* full-Heusler AlFe2Ta (#225): PBEsol shear modulus (Hill average) 149.7 GPa, Young's modulus (Hill average) 371.7 GPa, elastic constant C11 439.6 GPa, elastic constant C12 140.2 GPa, elastic constant C44 149.6 GPa
* Ag2SiTe3 (#36): PET-OMat-S (machine-learned potential) shear modulus (Hill average) 12.76 GPa, Young's modulus (Hill average) 34.42 GPa, Poisson's ratio (Hill average) 0.348, longitudinal speed of sound in a polycrystal 3.146 km/s, transverse speed of sound in a polycrystal 1.518 km/s, elastic Debye temperature 161.2 K
* PtCa2B (#160): SevenNet-l3i5 (machine-learned potential) shear modulus (Hill average) 13.92 GPa, Young's modulus (Hill average) 37.48 GPa, elastic constant C11 100.6 GPa, elastic constant C12 60.70 GPa, elastic constant C13 10.22 GPa, elastic constant C33 49.51 GPa
* Ba2Ag2AsP (P-6m2): PBEsol shear modulus (Hill average) 34.26 GPa, Young's modulus (Hill average) 85.26 GPa, elastic constant C11 121.2 GPa, elastic constant C12 39.13 GPa, elastic constant C13 31.29 GPa, elastic constant C33 72.58 GPa
* AgRbSe (#129): SG4 shear modulus (Hill average) 12.75 GPa, Young's modulus (Hill average) 32.60 GPa, elastic constant C11 51.68 GPa, elastic constant C12 8.49 GPa, elastic constant C13 17.36 GPa
* Al2PtCo (#26): PET-OMat-S (machine-learned potential) shear modulus (Hill average) 52.81 GPa, Young's modulus (Hill average) 141.7 GPa, Poisson's ratio (Hill average) 0.341, longitudinal speed of sound in a polycrystal 4.894 km/s, transverse speed of sound in a polycrystal 2.403 km/s, elastic Debye temperature 333.5 K
* SnMg2SiP4 (#82): MACE-MPA-0 (machine-learned potential) shear modulus (Hill average) 28.66 GPa, Young's modulus (Hill average) 76.54 GPa, elastic constant C11 107.7 GPa, elastic constant C12 64.96 GPa, elastic constant C13 64.61 GPa, elastic constant C33 94.61 GPa
* BiSbSeTe2 (#10): optB88-vdW shear modulus (Hill average) 18.23 GPa, Young's modulus (Hill average) 45.49 GPa, highest zone-centre vibration of the computed cell 161.1 cm⁻¹, energy of mixing from Sb2SeTe2 and Bi2SeTe2 in the R-3m structure 1.548 meV/atom, Poisson's ratio (Hill average) 0.248
* AuCa2As (#225): r2SCAN shear modulus (Hill average) 33.25 GPa, Young's modulus (Hill average) 83.27 GPa, elastic constant C11 127.9 GPa, elastic constant C12 20.13 GPa, elastic constant C44 23.81 GPa
* ZrTi3Fe2Al6 (R3m): EAM (force field) (remark: doubtful: it relaxed to a cell whose proportions differ from the given one's by over 8%) shear modulus (Hill average) 37.48 GPa, Young's modulus (Hill average) 100.6 GPa, highest zone-centre vibration of the computed cell 442.0 cm⁻¹, energy of mixing from Zr2FeAl3 and Ti2FeAl3 in the R-3m structure -10.97 meV/atom, Poisson's ratio (Hill average) 0.343, longitudinal speed of sound in a polycrystal 6.005 km/s
* PtAgKF6 (#149): PBEsol shear modulus (Hill average) 8.13 GPa, Young's modulus (Hill average) 21.79 GPa, elastic constant C11 49.57 GPa, elastic constant C12 34.84 GPa, elastic constant C13 15.19 GPa
* CuRu2Mo (#123): PET-OMat-S (machine-learned potential) shear modulus (Hill average) 58.91 GPa, Young's modulus (Hill average) 163.4 GPa, Poisson's ratio (Hill average) 0.387